DFT results

compound  space group  theory  width of the photon-energy range with hyperbolic dispersion [eV]  interband ε2 averaged over 800–2500 nm
CaAg4Al6  P-6m2  r2SCAN  0.00  57
Ni7AlAs2Te2  I4/mmm  r2SCAN  0.13  49
MgAg6Al5  Cmmm  r2SCAN  0.00  53
Sc5Au2Ga2  Cmce  r2SCAN  0.00  45
Ti4Nb3Bi  P4/mmm  r2SCAN  0.00  55
ordered ScRhGa1.5Al0.5  Cm  r2SCAN  0.00  31
NbCuZn  P21/m  r2SCAN  0.00  48
Y2Pt4Al3Sn  P-4m2  r2SCAN  0.00  46
ScZnAl  P63/mmc  r2SCAN  0.00  21
Y4SbTe3  Cmmm  r2SCAN+rVV10  0.00  3.9
BaHg2Tl2  P42/mnm  r2SCAN  0.00  45
Ba2ScPt7As3  I-4m2  r2SCAN  0.00  34
Sr2Au6GaSi  R-3m  r2SCAN  0.00  33
TaMo2  P-3m1  r2SCAN  0.00  34
Ba2Ag2In  C2/m  r2SCAN  0.00  32
Sc2MgAl  P4/mmm  r2SCAN  0.00  17